1. (110) face of bare tantalum, ordered monolayer of the phosphonic acid C6H7O3P (R-PO(OH)2 → RPO3H* + ½ H2, R = phenyl): rev-vdW-DF2 (remark: not checked against measurements; a small difference, which magnifies errors; at one density or more, a proton has passed between the heads, so the equation gives their average form; at one density or more, a ring has leant over, and binds through its carbons) ΔE_rxn per additional molecule for a coverage change from 4.35 to 5.21 nm⁻² (exothermic if negative) -0.1 eV
2. P(CH₃)₂* on Al/Cu-terminated η2-CuAl(001), Miller indices in the b < c < a setting: rev-vdW-DF2 (remark: this method missed its lab check) reaction energy to form it from the gases CH₄, PH₃ and H₂ -0.60 eV